When thermal ALD of Rh on the Rh(111) surface from alternating pulses of [RhCl(CO)2]2 and CH3OH (doses: 10 Pa for 2 s then 100 Pa for 10 s, with 5 s purges) is calculated with a mean-field microkinetic model on r²SCAN+rVV10//rev-vdW-DF2 (worse than guessing on published processes) (remark: this model missed its lab check; the model has no sink for the precursor's carbon, so any that stays limits growth; the slab's lower magnetic state isn't used; unlimited, CVD-like growth from an endless supply of gas; growth may be false, as it's under a layer whose volatility is assumed), the net growth per cycle (GPC) of Rh at 300 °C is 0.41 atoms/nm².